First-principles data

r2SCAN meta-GGA gives the (116) face of As1 Ca2 O12 W2 Y1 in I41/a (terminated by O over O, O and O) an outward relaxation of surface O atoms relative to the slab center of 0.01 Å.
r2SCAN+rVV10 with HSE06 band edges predicts that a gallium substitutional on beryllium in SiS2-type beryllium diiodide (chemical potentials set by the host's decomposition products) has a formation energy at the VBM for charge state +1 of -0.59 eV, a formation energy at the VBM for charge state 0 of 1.52 eV and a formation energy at the VBM for charge state -1 of 3.84 eV.
HSE06 hybrid DFT predicts that an oxygen vacancy defect in lanthanum metaborate in C2/c (8f lattice site located at 0.11, 0.11, 0.72) (remark: further charges may be stable) has a transition level ε(+2/0) measured from the VBM of 3.93 eV and a transition level ε(+2/0) measured down from the CBM of 3.47 eV.
r2SCAN with HSE06 band edges predicts that a praseodymium substitutional on antimony in Co1 S3 Sb1 in Pnma (growth conditions giving the lowest defect formation energy) has an E_form (E_F at midgap) of 0.71 eV.